{"formula": "Na2OsCl6", "sg": "No. 148", "case": "-1.5% biaxial strain in the (0001) plane, other dimensions held", "xc": "rVV10", "largest local spin magnetic moment μ_spin [Bohr magnetons]": 1.263, "energy difference ΔE with respect to the unstrained lattice [meV per atom]": 1.888, "average in-plane stress (tensile positive) [GPa]": -0.906}
{"formula": "BaSrFeSbO6", "sg": "No. 216", "xc": "LDA", "largest local spin magnetic moment μ_spin [Bohr magnetons]": 3.898}
{"formula": "FeBiO4", "sg": "No. 88", "case": "at 6 GPa", "xc": "HSE06", "remark": "doubtful: the result may owe much to the strain of another method's geometry", "largest local spin magnetic moment μ_spin [Bohr magnetons]": 3.055}
{"formula": "Sr2UCu2S5", "sg": "No. 12", "case": "+3% uniaxial strain along [001]", "xc": "LDA", "largest local spin magnetic moment μ_spin [Bohr magnetons]": 1.725}
{"formula": "TiAg", "sg": "Pm-3m", "case": "on the lattice of TiRu", "xc": "r2SCAN", "largest local spin magnetic moment μ_spin [Bohr magnetons]": 0.815}
{"formula": "MnHgF2", "sg": "No. 12", "xc": "PBEsol", "largest local spin magnetic moment μ_spin [Bohr magnetons]": 4.437}
{"formula": "NpO2F2 (neptunyl fluoride)", "sg": "No. 166", "case": "+2% uniaxial strain along [11-20]", "xc": "rVV10+SOC", "largest local spin magnetic moment μ_spin [Bohr magnetons]": 0.847, "maximum absolute site-resolved orbital moment m_orb [Bohr magnetons]": 0.588}
{"formula": "Na2IrF6 (sodium hexafluoroiridate(IV))", "sg": "No. 162", "case": "+1% biaxial strain in the (0001) plane, other dimensions held", "xc": "r2SCAN+rVV10", "largest local spin magnetic moment μ_spin [Bohr magnetons]": 0.601}
{"formula": "O", "sg": "P42/mnm", "case": "at 8 GPa", "xc": "LDA+SOC", "largest local spin magnetic moment μ_spin [Bohr magnetons]": 0.775, "maximum absolute site-resolved orbital moment m_orb [Bohr magnetons]": 0.001}
{"formula": "NpH3 (neptunium trihydride)", "sg": "No. 164", "case": "+3.6% biaxial strain in the (0001) plane", "xc": "GAM", "largest local spin magnetic moment μ_spin [Bohr magnetons]": 3.804}
{"formula": "FeIn2S4 (iron indium sulfide)", "sg": "No. 82", "xc": "HSE12", "largest local spin magnetic moment μ_spin [Bohr magnetons]": 3.523}
{"formula": "Ba2CoCuN", "sg": "No. 123", "case": "on the lattice of Ba2CoAuN", "xc": "LAK", "remark": "doubtful", "largest local spin magnetic moment μ_spin [Bohr magnetons]": 1.758}
{"formula": "PbVS3", "sg": "No. 36", "case": "spins ferromagnetic", "xc": "PBEsol+SOC", "largest local spin magnetic moment μ_spin [Bohr magnetons]": 0.874, "maximum absolute site-resolved orbital moment m_orb [Bohr magnetons]": 0.007}
{"formula": "CuCr4AlSe8", "sg": "No. 216", "xc": "optB86b-vdW", "largest local spin magnetic moment μ_spin [Bohr magnetons]": 2.912}
{"formula": "Li2InNiF8", "sg": "No. 65", "xc": "HSE06", "largest local spin magnetic moment μ_spin [Bohr magnetons]": 0.915}
{"formula": "Cu2CrGaO4", "sg": "No. 164", "case": "spins up-up-down", "xc": "r2SCAN", "largest local spin magnetic moment μ_spin [Bohr magnetons]": 2.858, "magnetic energy difference ΔE vs. the FM-start calculation [meV per Cr atom]": -12.38}
{"formula": "InCrFBrCl", "sg": "No. 25", "case": "spins alternating (001) planes", "xc": "HSE06", "largest local spin magnetic moment μ_spin [Bohr magnetons]": 3.685}
{"formula": "NiGaF5", "sg": "Immm", "xc": "PBEsol+U", "largest local spin magnetic moment μ_spin [Bohr magnetons]": 1.819}
{"formula": "Cs3MnCl5", "sg": "No. 140", "xc": "mTASK", "largest local spin magnetic moment μ_spin [Bohr magnetons]": 4.600}
{"formula": "Rb2UBr6", "sg": "No. 225", "xc": "HSE06", "largest local spin magnetic moment μ_spin [Bohr magnetons]": 1.946}
{"formula": "CuZrF6", "sg": "I4/m", "xc": "TASK", "largest local spin magnetic moment μ_spin [Bohr magnetons]": 0.821}
{"formula": "EuAgTeF", "sg": "No. 129", "case": "+3% uniaxial strain along [110]", "xc": "r2SCANh", "largest local spin magnetic moment μ_spin [Bohr magnetons]": 6.619}
{"formula": "Cu2Cr3NbS8", "sg": "R-3m", "xc": "HSE12", "largest local spin magnetic moment μ_spin [Bohr magnetons]": 2.983}
{"formula": "VIn2AlO6", "sg": "No. 146", "xc": "r2SCAN", "largest local spin magnetic moment μ_spin [Bohr magnetons]": 1.844}
{"formula": "HfPtVS6", "sg": "No. 163", "xc": "HSE06+D3(BJ)", "largest local spin magnetic moment μ_spin [Bohr magnetons]": 1.501}
{"formula": "KLiMnO2", "sg": "No. 12", "case": "spins alternating (010) planes", "xc": "TASK", "largest local spin magnetic moment μ_spin [Bohr magnetons]": 4.468}
{"formula": "CdMoF6", "sg": "R-3", "xc": "r2SCAN", "largest local spin magnetic moment μ_spin [Bohr magnetons]": 1.710}
{"formula": "MnI3 (manganese triiodide)", "sg": "No. 193", "case": "spins up-up-down-down", "xc": "r2SCAN+rVV10", "largest local spin magnetic moment μ_spin [Bohr magnetons]": 4.041, "relative total energy (ferromagnetic start = 0) [meV per Mn atom]": 55.88}
{"formula": "Cr3Pt4Cu", "sg": "No. 123", "xc": "PBEsol+SOC", "remark": "not the ground state; doubtful", "largest local spin magnetic moment μ_spin [Bohr magnetons]": 0.738}
{"formula": "Cr3IrN", "sg": "No. 221", "xc": "PBEsol", "largest local spin magnetic moment μ_spin [Bohr magnetons]": 0.000, "Poisson's ratio νH in the Hill approximation": 0.261, "polycrystalline longitudinal elastic wave velocity vl [km s⁻¹]": 7.150, "transverse elastic wave velocity in the polycrystal [km s⁻¹]": 4.069, "Debye temperature from elastic wave velocities [K]": 610.7}
{"formula": "Na2AuCoO4", "sg": "No. 6", "xc": "r2SCANh", "largest local spin magnetic moment μ_spin [Bohr magnetons]": 1.762}
{"formula": "NaCrSe2", "sg": "P-3m1", "case": "at 4.5 GPa", "xc": "DSH", "largest local spin magnetic moment μ_spin [Bohr magnetons]": 3.133, "observed": "NaCrSe2 (R-3m) at ambient pressure: ordered moment = 2.36 μB (for Cr, powder neutron diffraction)"}